First-principles data

When HfPtO4 [Cmmm, #65] (input structure: Cmmm, No. 65) is calculated with vdW-DF-cx (remark: doubtful: it includes the strain energy of another functional's geometry), the energy relative to the I41md structure is -23.47 meV/atom.

We ran r2SCAN on EuCuAs [P4/nmm, #129] (remark: doubtful: it includes the strain energy of another functional's geometry) and found that its energy relative to the I41md structure is 82.81 meV/atom.